Within r²SCAN, Nb48CuC24 (P-31m, #162) (spin polarization neglected) is found to have a D_calc of 7.83 g/cm³, a cohesive energy of 7.31 eV/atom and a Fermi-level density of states of 0.387 per eV per atom.
TbP5O14 (P21/c) was studied in r²SCAN, where its D_calc equals 3.58 g/cm³ and its energy relative to the most stable decomposition products equals -25 meV per atom.
Within r²SCAN, Li12Al13O26 (P-1, #2) is found to have a D_calc of 3.39 g/cm³, an energy relative to the most stable decomposition products of 37 meV per atom, a cohesive energy of 5.66 eV/atom and a Fermi-level density of states of 0.21 per eV per atom.
Zr7C3Te6 (P-31m, #162) was studied in OFR2, where its D_calc equals 6.98 g/cm³ and its Fermi-level density of states equals 0.32 per eV per atom.